First-principles data

According to r²SCAN, the Au_{Pd} defect in Ba1 Cu3 Pd2 (P6/mmm) (site fraction 1/12) has a density of states within about 0.4 eV of the Fermi level of 0.281 states/eV per atom.
According to HSE, the Ru_{Ir} defect in Co4 Ir2 Ta1 Ti1 (P4mm) (site fraction 1/8) has a substitution energy of 0.81 eV.
At the GGA-PBEsol level, the Mo_{V} defect in rutile vanadium dioxide (site fraction 1/8) shows a density of states within about 0.4 eV of the Fermi level of 0.551 states/eV per atom, a spin polarisation near the Fermi level of 51.89 %, a net spin moment of the cell of 8.254 μB and a largest spin moment on one atom of 0.958 μB.
At the r2SCAN+SOC level, Ga6 N1 Ti10 (P3̄1m) (remark: doubtful: it includes the strain energy of another functional's geometry) shows a formation energy of -0.71 eV per atom.
According to HSE, the neutral Sc_{Se} defect (5-fold site) in La3 Sc1 Se8 Y3 (R3̄m) (periodic cell with 30 atoms) has a density of states within about 0.4 eV of the Fermi level of 0.429 states/eV per atom.
At the r²SCAN level, the (101) surface of Mg2Rh3In (P4/mmm) (11.9 Å film) shows a density of states within about 0.2 eV of the Fermi level of 0.496 states/eV per atom.
At the r2SCAN+SOC level, Bi1 Ge1 La4 Te2 (P2/m) shows a density of states within about 0.4 eV of the Fermi level of 0.340 states/eV per atom.
According to HSE, Rb2SnBrCl5 (I4mm) has an electron effective mass of 0.51 electron masses.